Computed values

crystal	space group	case	method	remark	result
Cu	Fm-3m	La migration by the vacancy mechanism, on Cu's site, paired with a vacancy of Cu	r2SCAN meta-GGA	this method missed its lab check on differences between solutes	activation energy of diffusion with equilibrium vacancies 1.11 eV; Q at fixed vacancy concentration -0.05 eV
reaction ScCp2Cl* → Sc(cyclo[CCHCHCHCH])CpCl* + H* on Al/Sc-terminated Al3Sc(111) precovered with 15.3 Al per nm²	-	2.03 nm² cell	harmonic transition-state theory on RPBE//rev-vdW-DF2	the surface itself rearranges; may be too fast, as any rise to the separated fragments isn't counted	log10 of the reactive sticking coefficient at 300 °C -13.5
bare RuAl(110) surface	-	ordered monolayer of the carboxylic acid C12H24O2 (R-COOH → RCOO* + ½ H2, R = undecyl), 3.99 molecules per nm², 1 per cell	BEEF-vdW on rev-vdW-DF2 geometries	this kind of calculation missed its lab check; r2SCAN+rVV10's magnetism here may be an artefact; such changes were mostly too negative	overlayer-induced change in work function ΔW -0.86 eV
amorphous In-Zn-O with In:Zn = 1:5	-	O atom (bonded to 4 Zn; 3.09 Å from the defect) at interstitial H (charge -1; as a hydroxyl; nearest metals Zn at 2.4 Å, Zn at 2.6 Å, Zn at 2.7 Å, Zn at 2.9 Å and Zn at 3.0 Å)	LAK on r2SCAN geometries	such values missed their lab check; a learned potential made the glass; it may ionize in a larger cell; metals trap two of the electrons, and in HSE06 such forms are almost never as stable as charge +1	¹⁷O QCC (C_Q) -2.10 MHz